Calculated properties

Calculations on Co at the coincidence interface of Cu(111) with Ta-terminated WC-type TaN(0001) (most stable site, one solute atom per 0.66 nm², matched at 4:3 surface cells, rotated by 30°, TaN strained by -0.6% and -0.6%) with DFT-r2SCAN (remark: an idealized interface, with no sites tried inside the TaN) yield a solute-to-nearest-Cu distance for the Co solute of 2.35 Å, a solute-to-nearest-Ta distance for the Co solute of 2.46 Å, a QTAIM charge of the Co solute of -0.12 e, a Hirshfeld-projected local moment on the Co impurity atom of 1.61 Bohr magnetons and a V_Voronoi of the Co solute of 12.6 Å³.